compound, symmetry, system, theory, remark, result
the gas-phase reaction HfCpCl3 + cyclo[OSiH2OSiH2OSiH2] → Hf(OSiH2OSiH2OSiH2Cl)CpCl2, -, second reactant: a molecular model of a siloxane ring of three Si; surface modeled: silica, PBE0-D3(BJ)//ωB97X-D3(BJ), not checked against measurements, enthalpic barrier at 298 K from infinitely separated reactants along the singlet reaction path 48.0 kJ mol⁻¹
single Rh atom on freestanding InSe monolayer with one Se vacancy in the top Se layer, -, -, HSE06+rVV10 on r²SCAN+rVV10 geometries, "not checked against measurements; a trap on the path costs more to leave; from below, a trap on the path costs more to leave", "through-layer migration barrier for an atom landing on the upper face, relative to its landing site 1.16 eV"
"TiO2:Al (rutile, 2 Al_Ti + 1 V_O in 8 f.u.)", -, "most stable of the arrangements considered, (110) epilayer, 50% of the pseudomorphic strain on RuO2, symmetry Cm, ideal rutile lattice directions, a no longer than b", LDA, the same calculation in r2SCAN+rVV10 missed its lab check; r2SCAN+rVV10 missed a lab check of how strain shifts anatase's soft mode; undoped rutile TiO2 comes out much too soft, a-axis soft-mode frequency 267 cm⁻¹; b-axis soft-mode frequency 267 cm⁻¹; soft-mode wavenumber along c 121 cm⁻¹; soft-mode dielectric strength normalised to the sum over all polar phonons (E ∥ a) 0.17; ratio of the soft-mode dielectric strength to the ionic permittivity along b 0.17; fractional soft-mode contribution to ε_ion along c 0.57
*IrI3 → *IrI2 + *I over Ir(111), -, -, r²SCAN+rVV10//rev-vdW-DF2, the same calculation in rev-vdW-DF2 missed its lab check, E_a from the adsorbed reactant 0.17 eV
CH3CHCH* → CH3CCH* + H* step on the Si-terminated IrSi(011) slab (axes b < a < c), -, -, RPBE//rev-vdW-DF2, -, E_a from the adsorbed reactant 1.05 eV
β-Si3N4(0001) with 6.0 NH2 and 6.0 NH per nm², -, "C atom (in CH3O3S, which has no bond to the surface; bonded to 3 H and S) of reacted MeSO3H (split into CH3O3S (with no bond to the surface) and H (on N)), coverage 0.67 per nm²", PBEsol ΔSCF on r²SCAN+rVV10 geometries, "its lab check passed, but had no case like this; other products may be lower", BE(C 1s) relative to E_vac of the surface prior to adsorption (single-line experimental calibration) 289.54 eV
180° DW on (10-10) in wurtzite-type Al0.583Y0.417N, -, "zigzag inversion domain boundary (IDB*), single random configuration of 216 sites", r²SCAN on r²SCAN+rVV10 geometries, not checked against measurements; the walls aren't all flat, DW energy 91 mJ/m²; mean barrier for uniform one-step translation of the domain wall without kinks or nuclei 250 mJ/m²
Ru(0001) + 4.0 F nm⁻² (terrace), -, "etch step *RuO3 + *F → RuO3F(g) (the Ru is an adatom, and takes F from the terrace), simulation cell with a 1.01 nm² cross-section parallel to the surface", rev-vdW-DF2//r²SCAN+rVV10, not checked against measurements, ΔE_rxn with the product adsorbed in its lowest-energy form found 0.44 eV
α-cristobalite SiO2(101) with 4.9 single silanols per nm², -, "surface O atom (bonded to H and Si, and to Sn of the adsorbate; donating an H bond to O; level with the adsorbate-free surface's top heavy atom) beside intact adsorbed SnCl4, coverage 0.61 per nm²", r²SCAN on r²SCAN+rVV10 geometries, -, ground-state q_Bader(O) -1.53 e; Bader charge of O with the core hole (hole charge included) -1.06 e
bare a-InGaZnO4, -, "Si atom (in Cl2HSi; bonded to H and 2 Cl, and to O of the surface) of reacted SiHCl3 (split into Cl2HSi (on O and Zn) and Cl (on Ga)), adsorbed at a surface density of 0.86 × 10¹⁴ per cm²", HSE06 ΔSCF on r²SCAN+rVV10 geometries, "not checked against measurements; one small patch, and a learned potential made the glass; other products may be lower", "E_B(Si 2p3/2) − E_B(Si 2p3/2 of gaseous SiHCl3, site bonded to H and 3 Cl) -0.83 eV"
elementary step CH3CH(CH3)CH3* → CH3CH(CH2)CH3* + H* at the Al/Sc-terminated (111) surface of Al3Sc, -, -, harmonic transition-state theory on rev-vdW-DF2, this method missed its lab check on barriers, "base-10 logarithm of the forward reaction rate constant in s⁻¹ at 200 °C 0.0; base-10 logarithm of the forward reaction rate constant in s⁻¹ at 300 °C 2.1; base-10 logarithm of the forward reaction rate constant in s⁻¹ at 400 °C 3.6; 300 °C reverse rate constant per site at unit coverages, log10(k/s⁻¹) 3.6; log10 of the reaction probability per gas-surface collision at 300 °C -9.6"
BN, F-43m, "Si on B's site next to a vacancy of B, charge -1, Cs symmetry, atom: the defect's Si, with 4 N as neighbours", r2SCAN, a nearby empty level may soften the modes too much, highest local vibrational mode (LVM) frequency with only this atom allowed to move 766 cm⁻¹; Einstein wavenumber along the intermediate principal axis (all other atoms fixed) 676 cm⁻¹; lowest principal Einstein frequency of the atom with the rest of the lattice held fixed 596 cm⁻¹